First-principles data

monoclinic FeMgO<sub>2</sub> (C2/c)
functional: r2SCAN+U
E<sub>form</sub>: -2.23 eV atom⁻¹

SrPbO2 (Cm)
functional: r2SCAN+rVV10
density: 7.84 g/cm³
cohesive energy (E<sub>coh</sub>): 4.75 eV atom⁻¹

monoclinic CuAcS<sub>2</sub> (P2<sub>1</sub>/c)
functional: DFT (r2SCAN)
density: 6.43 g/cm³
E<sub>compound</sub> − E<sub>competing</sub> phases: 15 meV atom⁻¹
cohesive energy (E<sub>coh</sub>): 5.02 eV atom⁻¹

LiCr3O8 (R3)
functional: DFT (r2SCAN)
remark: the magnetic order is undecided
maximum local moment m<sub>max</sub>: 2.27 μB
saturation magnetization: 0.23 T
FM stabilisation energy against the most favourable competing order: 0.0 meV per magnetic atom